Calculated properties

Calculations on the (010) facet of AuV₂S₄ (Imm2, No. 44) (terminated by half a plane of Au, with 2 S beneath, from the bulk band edges) with HSE06 yield an electron affinity of 4.17 eV.

Calculations on the (201̄) facet of TaNbO₅ (Cc, No. 9) (terminated by half a plane of O, with Nb and 2 O beneath, from the bulk band edges) with HSE06 yield an electron affinity of 5.48 eV.